Simulation summary

compound; space group; system; method; theoretical bandgap energy [eV]
MnCr3Te4; P-42m; -; GGA-PBEsol; 0.0
Au5Cu3; I4mm; at 2 GPa; GGA-PBEsol; 0.0
Al₂As₃In₂Sb; R3m, rhombohedral; with the lattice vectors of In₂Al₂P₃Sb; HSE; 0.5
CdMgO₄Sn₂; Cmmm, orthorhombic; with the lattice vectors of MgCdZn₂O₄; HSE; 0.0